First-principles data

Crystal	Symmetry	System	Theory	Remark	Result
hexagonal Ni₂Ge (dinickel germanide)	P6̄2m	neutral Ge on the Ni site (GeNi) (13-fold site), periodic cell with 27 atoms	DFT-r2SCAN	-	average outward displacement of the defect's nearest neighbors 0.010 Å; largest displacement magnitude among host-lattice atoms 0.280 Å
CaCr2B6	Immm	neutral B vacancy (site 2 of 2), 27-atom cell	DFT-r2SCAN	-	average outward displacement of the defect's nearest neighbors 0.112 Å; largest displacement magnitude among host-lattice atoms 0.134 Å
CoGa5	I4/mcm	neutral Ga vacancy (9-fold site), 24-atom cell	DFT-r2SCAN	-	average outward displacement of the defect's nearest neighbors -0.143 Å; largest displacement magnitude among host-lattice atoms 1.239 Å
monoclinic TaW₃S₂Se₆	Pm	neutral Se vacancy (VSe) (site 3 of 6), periodic cell with 24 atoms	r²SCAN+rVV10	-	average outward displacement of the defect's nearest neighbors -0.193 Å; largest displacement magnitude among host-lattice atoms 0.247 Å
cubic HfCrRuAl intermetallic	F4̄3m	neutral Ru vacancy (VRu), periodic cell with 32 atoms	DFT-r2SCAN	-	average outward displacement of the defect's nearest neighbors -0.048 Å; largest displacement magnitude among host-lattice atoms 0.127 Å
rhombohedral indium gallium arsenide (In₃Ga₄As₇)	R3	neutral As vacancy (VAs) (site 2 of 3), periodic cell with 28 atoms	DFT-r2SCAN	-	average outward displacement of the defect's nearest neighbors -0.003 Å; largest displacement magnitude among host-lattice atoms 0.606 Å
MgPd3P	P-1	neutral P-on-Pd antisite (site 1 of 3), 30-atom cell	DFT-r2SCAN	-	average outward displacement of the defect's nearest neighbors -0.089 Å; largest displacement magnitude among host-lattice atoms 0.200 Å
monoclinic Mg₃ZnIn intermetallic	C2/m	neutral Mg vacancy (VMg) (next to 1 In, 7 Mg and 5 Zn), periodic cell with 30 atoms	DFT-r2SCAN	-	average outward displacement of the defect's nearest neighbors -0.026 Å; largest displacement magnitude among host-lattice atoms 0.382 Å
ZrNbMn4	F-43m	neutral Nb vacancy, 24-atom cell	DFT-r2SCAN	-	average outward displacement of the defect's nearest neighbors 0.071 Å; largest displacement magnitude among host-lattice atoms 0.211 Å
cubic NbNiSn intermetallic	F4̄3m	neutral Ni vacancy (VNi), periodic cell with 24 atoms	DFT-r2SCAN	-	average outward displacement of the defect's nearest neighbors -0.165 Å; largest displacement magnitude among host-lattice atoms 0.448 Å
trigonal titanium tin platinum sulfide (Ti₂SnPtS₈)	P3m1	neutral Ti vacancy (VTi) (site 2 of 2), periodic cell with 36 atoms	r²SCAN+rVV10	-	average outward displacement of the defect's nearest neighbors -0.196 Å; largest displacement magnitude among host-lattice atoms 0.686 Å
orthorhombic SrCaAg₂ intermetallic	Pmma	neutral Ag vacancy (VAg) (next to 2 Ag, 6 Ca and 1 Sr), periodic cell with 32 atoms	DFT-r2SCAN	-	average outward displacement of the defect's nearest neighbors 0.014 Å; largest displacement magnitude among host-lattice atoms 0.078 Å
orthorhombic bismuth gallium oxide (BiGaO₃)	Pnma	neutral Ga on the Bi site (GaBi), periodic cell with 40 atoms	DFT-r2SCAN	-	average outward displacement of the defect's nearest neighbors -0.102 Å; largest displacement magnitude among host-lattice atoms 0.593 Å
trigonal TaMoS₃Se	P3m1	neutral Mo vacancy (VMo) (next to 3 S and 3 Se), periodic cell with 36 atoms	r²SCAN+rVV10	-	average outward displacement of the defect's nearest neighbors 0.055 Å; largest displacement magnitude among host-lattice atoms 0.204 Å
tetragonal MgYSn₂ intermetallic	I4̄2m	neutral Sn vacancy (VSn) (10-fold site), periodic cell with 32 atoms	DFT-r2SCAN	-	average outward displacement of the defect's nearest neighbors 0.002 Å; largest displacement magnitude among host-lattice atoms 0.144 Å
tetragonal Mg₃Pd₁₂Ga intermetallic	P4/mmm	neutral Pd vacancy (VPd) (site 4 of 5), periodic cell with 32 atoms	DFT-r2SCAN	-	average outward displacement of the defect's nearest neighbors -0.037 Å; largest displacement magnitude among host-lattice atoms 0.077 Å
monoclinic Ge₁₀SiC	Cm	neutral Ge vacancy (VGe) (site 4 of 10), periodic cell with 36 atoms	DFT-r2SCAN	doubtful: the result may have an error that comes from the set-up or the analysis	average outward displacement of the defect's nearest neighbors 0.541 Å
triclinic Ta₂W₂S₇Te	P1	neutral Ta vacancy (VTa) (4-fold site), periodic cell with 24 atoms	r²SCAN+D3(BJ)	-	average outward displacement of the defect's nearest neighbors -0.117 Å; largest displacement magnitude among host-lattice atoms 0.240 Å
rhombohedral AgIn₄SbSe₈	R3m	neutral Sb on the In site (SbIn) (4-fold site), periodic cell with 28 atoms	DFT-r2SCAN	-	average outward displacement of the defect's nearest neighbors 0.112 Å; largest displacement magnitude among host-lattice atoms 0.302 Å
cubic Zr₆AuSn intermetallic	Pm3̄	neutral Sn on the Zr site (SnZr), periodic cell with 32 atoms	DFT-r2SCAN	-	average outward displacement of the defect's nearest neighbors 0.024 Å; largest displacement magnitude among host-lattice atoms 0.099 Å
rhombohedral Al₇PAs₆	R3m	neutral As vacancy (VAs) (site 6 of 6), periodic cell with 42 atoms	DFT-r2SCAN	-	average outward displacement of the defect's nearest neighbors -0.263 Å; largest displacement magnitude among host-lattice atoms 0.418 Å
orthorhombic zirconium tin telluride (ZrSnTe₄)	Imma	neutral Sn on the Te site (SnTe) (next to 1 Sn and 2 Zr), periodic cell with 24 atoms	DFT-r2SCAN	-	average outward displacement of the defect's nearest neighbors 0.226 Å; largest displacement magnitude among host-lattice atoms 0.335 Å
trigonal In₃Au₃PdSn₂ intermetallic	P3m1	neutral In vacancy (VIn) (4-fold site), periodic cell with 36 atoms	DFT-r2SCAN	-	average outward displacement of the defect's nearest neighbors 0.051 Å
cubic ScNbRuRh intermetallic	F4̄3m	neutral Sc on the Ru site (ScRu), periodic cell with 32 atoms	DFT-r2SCAN	-	average outward displacement of the defect's nearest neighbors 0.070 Å; largest displacement magnitude among host-lattice atoms 0.079 Å
tetragonal Ti₅Ru₄Pd intermetallic	P4/mmm	neutral Pd vacancy (VPd), periodic cell with 40 atoms	DFT-r2SCAN	doubtful: the result may have an error that comes from the set-up or the analysis	average outward displacement of the defect's nearest neighbors -0.049 Å
orthorhombic tungsten titanium molybdenum selenide (WTiMo₂Se₈)	Imm2	neutral Mo vacancy (VMo), periodic cell with 24 atoms	r²SCAN+rVV10	-	average outward displacement of the defect's nearest neighbors 0.049 Å; largest displacement magnitude among host-lattice atoms 0.490 Å
RhPt3Al4	R3	neutral Al vacancy (next to 6 Al, 6 Pt and 1 Rh), 32-atom cell	DFT-r2SCAN	-	average outward displacement of the defect's nearest neighbors -0.026 Å; largest displacement magnitude among host-lattice atoms 0.066 Å
Ta3NbMoS10	R3m	neutral S vacancy (site 4 of 10), 45-atom cell	r²SCAN+D3(BJ)	-	average outward displacement of the defect's nearest neighbors 0.198 Å; largest displacement magnitude among host-lattice atoms 0.577 Å
trigonal SrLaIr intermetallic	P3m1	neutral Ir vacancy (VIr), periodic cell with 27 atoms	DFT-r2SCAN	-	average outward displacement of the defect's nearest neighbors 0.112 Å; largest displacement magnitude among host-lattice atoms 0.158 Å
monoclinic palladium indium fluoride (Pd₂InF₈)	C2/m	neutral F vacancy (VF) (site 3 of 3), periodic cell with 33 atoms	DFT-r2SCAN	-	average outward displacement of the defect's nearest neighbors -0.081 Å; largest displacement magnitude among host-lattice atoms 0.535 Å
cubic copper silicide (Cu₇Si)	Fm3̄m	neutral Cu vacancy (VCu) (next to 10 Cu and 2 Si), periodic cell with 32 atoms	DFT-r2SCAN	-	average outward displacement of the defect's nearest neighbors -0.032 Å; largest displacement magnitude among host-lattice atoms 0.043 Å
trigonal Ta₂MoSe₄Te₂	P3m1	neutral Se vacancy (VSe) (site 1 of 4), periodic cell with 36 atoms	r²SCAN+rVV10	-	average outward displacement of the defect's nearest neighbors 0.240 Å; largest displacement magnitude among host-lattice atoms 0.572 Å